amorphous In-Ga-O with In:Ga = 1:5, O atom (neighbours Ga at 1.78 Å (which has 5 O), Ga at 1.78 Å (4 O); 3.88 Å from the defect) at an O vacancy (charge 0; the missing O was bonded to 2 In and 2 Ga; nearest metals Ga at 1.0 Å, Ga at 2.2 Å, In at 2.2 Å, In at 2.8 Å and Ga at 3.2 Å) / r2SCAN with half a core hole (remark: such values missed their lab check; a learned potential made the glass) / shift of the onset of the O K-edge absorption (relative to the same atom without the defect) -1.06 eV / shift of the centroid of the O K-edge absorption (relative to the same atom without the defect) -0.33 eV
amorphous In-Ga-O with In:Ga = 2:1, O atom (of a hydroxyl; neighbours Ga at 1.96 Å (which has 5 O), Ga at 2.28 Å (5 O), In at 2.28 Å (6 O); H at 0.990 Å; 0.99 Å from the defect) at interstitial H (charge +1; as a hydroxyl; nearest metals Ga at 2.4 Å, In at 2.6 Å, Ga at 2.7 Å, In at 2.7 Å and Ga at 2.8 Å) / LAK with a full core hole on r2SCAN geometries (remark: such values missed their lab check; a learned potential made the glass) / shift of the onset of the O K-edge absorption (relative to the same atom without the defect) 1.94 eV / shift of the centroid of the O K-edge absorption (relative to the same atom without the defect) 0.76 eV
amorphous In-Ga-O with In:Ga = 3:1, O atom (neighbours Ga at 1.91 Å (which has 5 O), In at 2.07 Å (5 O), In at 2.17 Å (5 O); 2.17 Å from the defect) at an O vacancy (charge 0; the missing O was bonded to 3 In and 1 Ga; nearest metals In at 1.8 Å, In at 2.0 Å, Ga at 2.1 Å, In at 2.7 Å and Ga at 3.7 Å) / LAK with a full core hole on r2SCAN geometries (remark: such values missed their lab check; a learned potential made the glass; it may ionize in a larger cell) / shift of the onset of the O K-edge absorption (relative to the same atom without the defect) -0.33 eV / shift of the centroid of the O K-edge absorption (relative to the same atom without the defect) -0.45 eV
amorphous In-Ga-Zn oxide (In:Ga:Zn = 2:3:1), O atom (neighbours Ga at 1.80 Å (which has 4 O), Ga at 1.85 Å (4 O), In at 2.28 Å (5 O); 3.38 Å from the defect) at an O vacancy (charge +2; the missing O was bonded to 1 In and 2 Ga; nearest metals Ga at 2.4 Å, In at 2.5 Å, Ga at 3.4 Å, In at 3.4 Å and Ga at 3.4 Å) / r2SCAN with half a core hole (remark: such values missed their lab check; a learned potential made the glass; includes a lasting rearrangement of the glass) / shift of the onset of the O K-edge absorption (relative to the same atom without the defect) 0.39 eV / shift of the centroid of the O K-edge absorption (relative to the same atom without the defect) 0.29 eV
low-density amorphous InGaZnO4 (5.24 g/cm³), O atom (of a hydroxyl; neighbours Zn at 2.00 Å (which has 4 O), Zn at 2.06 Å (4 O), Zn at 2.11 Å (4 O); H at 0.987 Å; 0.99 Å from the defect) at interstitial H (charge +1; as a hydroxyl; nearest metals Zn at 2.4 Å, Zn at 2.4 Å, Zn at 2.7 Å, In at 2.8 Å and Ga at 2.9 Å) / r2SCAN with half a core hole (remark: such values missed their lab check; a learned potential made the glass; includes a lasting rearrangement of the glass) / shift of the onset of the O K-edge absorption (relative to the same atom without the defect) 2.28 eV / shift of the centroid of the O K-edge absorption (relative to the same atom without the defect) 1.59 eV
amorphous In-Ga-Zn oxide (In:Ga:Zn = 2:1:2), O atom (of a hydroxyl; neighbours Zn at 1.96 Å (which has 4 O), Zn at 2.01 Å (4 O), In at 2.28 Å (6 O); H at 0.981 Å; 0.98 Å from the defect) at interstitial H (charge +1; as a hydroxyl; nearest metals Zn at 2.5 Å, Zn at 2.5 Å, Ga at 2.5 Å, In at 2.7 Å and In at 3.2 Å) / LAK with a full core hole on r2SCAN geometries (remark: such values missed their lab check; a learned potential made the glass) / shift of the onset of the O K-edge absorption (relative to the same atom without the defect) 2.63 eV / shift of the centroid of the O K-edge absorption (relative to the same atom without the defect) 0.73 eV
amorphous In-Zn oxide (In:Zn = 1:5), O atom (neighbours Zn at 1.97 Å (which has 4 O), Zn at 1.98 Å (4 O), Zn at 2.00 Å (3 O), In at 2.14 Å (5 O); 3.66 Å from the defect) at an O vacancy (charge 0; the missing O was bonded to 1 In and 3 Zn; nearest metals Zn at 1.6 Å, Zn at 1.7 Å, In at 2.2 Å, Zn at 2.6 Å and Zn at 3.1 Å) / r2SCAN with half a core hole (remark: such values missed their lab check; a learned potential made the glass) / shift of the onset of the O K-edge absorption (relative to the same atom without the defect) 0.05 eV / shift of the centroid of the O K-edge absorption (relative to the same atom without the defect) 0.35 eV
amorphous In-Zn-O with In:Zn = 1:2, O atom (neighbours Zn at 1.98 Å (which has 4 O), In at 2.06 Å (5 O), In at 2.10 Å (5 O); 2.53 Å from the defect) at an O vacancy (charge 0; the missing O was bonded to 2 In and 2 Zn; nearest metals In at 2.0 Å, Zn at 2.0 Å, Zn at 2.1 Å, In at 2.4 Å and Zn at 3.4 Å) / r2SCAN with half a core hole (remark: such values missed their lab check; a learned potential made the glass; it may ionize in a larger cell) / shift of the onset of the O K-edge absorption (relative to the same atom without the defect) -0.13 eV / shift of the centroid of the O K-edge absorption (relative to the same atom without the defect) -0.27 eV